DFT results

Mg4In2Sn3 [P-1]
functional: r2SCAN
remark: metallic, and in good metals electrons carry most of the heat
bulk/shear modulus ratio: 3.41
speed of sound (longitudinal): 3.55 km s⁻¹
transverse wave speed c$_T$: 1.63 km s⁻¹
Debye sound velocity v$_D$: 1.84 km s⁻¹
Debye temperature θ$_D$: 190 K
κ$_{min}$: 0.46 W/m-K